Crystal, Symmetry, Theory, Result
orthorhombic Ga1 O6 Pr3, Cmc2₁, r²SCAN+rVV10, mass per unit volume 6.43 g cm⁻³; energy above the convex hull of competing phases -3 meV per atom
hexagonal Ge3 Y5, P6₃/mcm, "phonons alone in r²SCAN, at 300 K", "electron mean free path λ at 300 K (r2SCAN, with any SOC correction) 3.8 nm; intrinsic (phonon-limited) resistivity ρ_e-ph at T = 300 K (r²SCAN plus SOC correction, if any) 122.90 μΩ cm"